## MoGaO3 (C2/c), (010) surface, 9.1 Å film
r2SCAN results
remark: not the ground state; doubtful: the cell's symmetry or starting geometry may have kept it from a lower structure
calculated Eg: 0.7 eV

## orthorhombic Pd3CuZn (Cmcm)
r2SCAN results
calculated Eg: 0.0 eV

## orthorhombic Cd4HgS4Te (Imm2)
HISS results
calculated Eg: 1.4 eV

## BaN6 (P21/m), (010) surface, 4.3 Å film
HISS results
calculated Eg: 5.3 eV

## tetragonal NiAu4Zn3 (110) (P4/mmm), 6.6 Å thick film
PBEsol results
calculated Eg: 0.0 eV

## tetragonal MoRh (110) (P4/mmm), 5.8 Å thick film
PBEsol results
calculated Eg: 0.0 eV
experimental value: bulk MoRh (phase not stated): band gap 0 eV (a metal, no gap)

## orthorhombic Ta3W2Mo (010) (Cmmm), 6.8 Å thick film
HSE06 results
calculated Eg: 0.0 eV

## rhombohedral Cr2TaNbC4 (11-20) (R-3m), 4.6 Å thick film
PBEsol+DMFT results
calculated Eg: 0.0 eV

## ZrPt4Hg3Au (Fmm2)
WC results
calculated Eg: 0.0 eV

## tetragonal CaPd4In2 (100) (I4/mcm), 7.9 Å thick film
HISS results
calculated Eg: 0.0 eV

## hexagonal Y2TeS (11-20) (P6_3/mmc), 8.0 Å thick film
LDA results
calculated Eg: 0.0 eV

## AgBr3 (R-3m), (11-20) surface, 12.5 Å film
HSEsol results
calculated Eg: 1.4 eV